Calculated properties

LAK gives Mg2CdHg3Te6 (C2) (remark: doubtful: it includes the strain energy of another functional's geometry) a formation energy from the elements of -0.42 eV per atom. PBE+D3(BJ) predicts that a nanosheet of In2SeS (P63mc, hexagonal) (1 layer thick) has a formation energy from the elements of -0.46 eV per atom. r²SCAN+rVV10 predicts that a nanosheet of MoTe4Br (P-1, triclinic) (1 layer thick) has a formation energy from the elements of -0.25 eV per atom. MACE-MPA-0 (machine-learned potential) gives La8SnPb5 (I-4) a formation energy from the elements of -0.66 eV per atom. PBEsol gives Fe8WMoHf2 (P3m1, trigonal) (remark: doubtful) a formation energy from the elements of -0.17 eV per atom. MACE-MPA-0 (machine-learned potential) gives In2GaScO6 (R3, rhombohedral) a formation energy from the elements of -2.25 eV per atom. SevenNet-l3i5 (machine-learned potential) predicts that BaSr2Hg3 (P-3m1) has a formation energy from the elements of -0.54 eV per atom. SevenNet-0 (machine-learned potential) gives RbLiO (Pnma) a formation energy from the elements of -1.38 eV per atom. PBE+D3(BJ) predicts that NbSSe (R3m, rhombohedral) has a formation energy from the elements of -1.01 eV per atom. r²SCAN+rVV10 predicts that CdCaY4Se8 (F-43m, cubic) (remark: doubtful: it includes the strain energy of another functional's geometry) has a formation energy from the elements of -1.97 eV per atom. PBE gives silicon carbide (P63/mmc, hexagonal) (remark: doubtful: it includes the strain energy of another functional's geometry) a formation energy from the elements of 0.52 eV per atom. In the lab, SiC (β, cubic, F-43m) shows a formation enthalpy of -65.3 kJ/mol, or -0.338 eV/atom (298 K). LDA predicts that Zn3CdS3Se (R3m, rhombohedral) (remark: doubtful: it includes the strain energy of another functional's geometry) has a formation energy from the elements of -0.76 eV per atom. LDA predicts that CoReP (Pnma, orthorhombic) (remark: doubtful: it includes the strain energy of another functional's geometry) has a formation energy from the elements of -0.45 eV per atom. PBEsol gives ReSSe (P-3m1) (remark: doubtful: it includes the strain energy of another functional's geometry) a formation energy from the elements of -0.26 eV per atom. LDA predicts that a nanosheet of In2PBr (Pmn21, orthorhombic) (1 layer thick) has a formation energy from the elements of -0.36 eV per atom. LDA gives GaAl4In3As8 (Amm2, orthorhombic) a formation energy from the elements of -0.34 eV per atom. PBEsol gives CuAg (P4/nmm, tetragonal) a formation energy from the elements of 0.06 eV per atom. PBEsol gives TaVC2 (P-6, hexagonal) a formation energy from the elements of -0.02 eV per atom. PBE gives α-Si3N4 (P31c) a formation energy from the elements of -1.10 eV per atom. In experiments on it, the formation enthalpy is -828.9 kJ/mol (α). PBEsol predicts that LaRhSb (P-62m) has a formation energy from the elements of -0.97 eV per atom. LDA gives Hf3Zr2S5Te5 (P3m1) (remark: doubtful: it includes the strain energy of another functional's geometry) a formation energy from the elements of -1.35 eV per atom. LDA gives PtMg2Si (P63/mmc, hexagonal) a formation energy from the elements of -0.67 eV per atom. PBE predicts that aluminum tantalate (C2/c, monoclinic) (remark: doubtful: it includes the strain energy of another functional's geometry) has a formation energy from the elements of -2.90 eV per atom. PBEsol gives BiIn3Pd4Au8 (I4/mmm, tetragonal) a formation energy from the elements of -0.22 eV per atom. r²SCAN predicts that SnCuAg (I4/mmm, tetragonal) has a formation energy from the elements of 0.09 eV per atom. r²SCAN predicts that coesite (silica) has a formation energy from the elements of -3.04 eV per atom. As measured, it has a formation enthalpy of -905 kJ/mol (coesite, 298 K). PBE gives AlAgKF5 (Pmmm, orthorhombic) a formation energy from the elements of -2.69 eV per atom. r²SCAN+rVV10 predicts that Ge2Sb2S5 (Cm, monoclinic) (remark: doubtful: it includes the strain energy of another functional's geometry) has a formation energy from the elements of -0.25 eV per atom. vdW-DF-cx gives MoWVTiS8 (Pmm2, orthorhombic) (remark: doubtful: it includes the strain energy of another functional's geometry) a formation energy from the elements of -1.08 eV per atom. SevenNet-l3i5+D3(BJ) (machine-learned potential) gives TaScBa2O6 (Amm2, orthorhombic) a formation energy from the elements of -3.22 eV per atom. LDA predicts that Bi2HfSrSb4 (P4/mmm, tetragonal) has a formation energy from the elements of -0.26 eV per atom. PET-OMat-S (machine-learned potential) gives Sn6AuPtGe2 (P1, triclinic) a formation energy from the elements of -0.13 eV per atom.